Simulation summary

Hf$_6$NO (R$\bar{3}$, #148) by the RPA on formation and cohesion (on r2SCAN's orbitals) => RPA atomization energy per atom 6.84 eV per atom, ACFDT-RPA formation energy -1.18 eV per atom
beta-PtO2 (Pnnm) by the RPA on formation and cohesion (on r2SCAN's orbitals) => RPA atomization energy per atom 4.02 eV per atom, ACFDT-RPA formation energy -0.52 eV per atom [observed: PtO2 (phase not stated): formation enthalpy = -133.98 kJ/mol (298 K)]
Be$_8$Na$_6$O$_{11}$ (P$\bar{1}$, #2) by the RPA on formation and cohesion (on r2SCAN's orbitals) => RPA atomization energy per atom 4.86 eV per atom, ACFDT-RPA formation energy -2.51 eV per atom
Fe$_6$Ga$_6$Sc (Immm, #71) by the RPA on formation and cohesion (on r2SCAN's orbitals) => RPA atomization energy per atom 3.83 eV per atom, ACFDT-RPA formation energy -0.322 eV per atom